DFT results

Rb₃TlMn₂Br₉ in P3̄m1, No. 164; r²SCAN+U+rVV10; Tl spin moment magnitude (with SOC) 0.17 μ_B; Mn spin moment magnitude (with SOC) 4.43 μ_B
marcasite FeTe₂ in Pnnm, No. 58; DFT (r2SCAN); rms vibrational amplitude of iron along a single axis at T = 298 K 0.061 Å; rms vibrational amplitude of tellurium along a single axis at T = 298 K 0.063 Å